First-principles data

LaPdGaN [#129] by DFT (r2SCAN) -> D(E) averaged from about 0.4 eV below to about 0.4 eV above EF 0.328 states/eV per atom
Ti4Co7Ge6 [#229], neutral O_i center, 34-atom cell by hybrid DFT (HSE06) (remark: doubtful: the average over energy may be far from the value at the Fermi level itself, and can even change the other way) -> D(E) averaged from about 0.4 eV below to about 0.4 eV above EF 0.496 states/eV per atom
MgLa2Pt3Sn4 [P-4m2] by BEEF-vdW -> D(E) averaged from about 0.4 eV below to about 0.4 eV above EF 0.430 states/eV per atom
SrPtCuGa2 [#67], Al_Ga center (5-fold site), 1 in 12 by BEEF-vdW -> D(E) averaged from about 0.4 eV below to about 0.4 eV above EF 0.466 states/eV per atom
LaPtPdIn [#187], Au_Pt center, 1 in 8 by BLYP -> D(E) averaged from about 0.4 eV below to about 0.4 eV above EF 0.515 states/eV per atom
Pt7Cu5 [#25], neutral V_Cu center (next to 6 Cu and 6 Pt), 36-atom cell by DFT-PBEsol -> D(E) averaged from about 0.4 eV below to about 0.4 eV above EF 0.794 states/eV per atom
cubic tantalum carbide, Al_Ta center, 1 in 16 by hybrid DFT (HSE06) -> D(E) averaged from about 0.4 eV below to about 0.4 eV above EF 0.278 states/eV per atom
Ag3Zn3In [P63/m], neutral In-on-Zn antisite, 28-atom cell by DFT (r2SCAN) -> D(E) averaged from about 0.4 eV below to about 0.4 eV above EF 0.221 states/eV per atom
Hf2TaSe6, two-dimensional (2D) nanosheet by DFT-PBEsol -> D(E) averaged from about 0.4 eV below to about 0.4 eV above EF 0.344 states/eV per atom
Sc8As3Te4S [#166], neutral H_i center, 32-atom cell by HSE03 -> D(E) averaged from about 0.4 eV below to about 0.4 eV above EF 0.365 states/eV per atom
NiAs-type titanium monosulfide by r2SCAN+D3(BJ) -> D(E) averaged from about 0.4 eV below to about 0.4 eV above EF 0.583 states/eV per atom
Ba2In5Ga3 [#21], Cd_In center (site 2 of 4), 1 in 15 by HSEsol -> D(E) averaged from about 0.4 eV below to about 0.4 eV above EF 0.233 states/eV per atom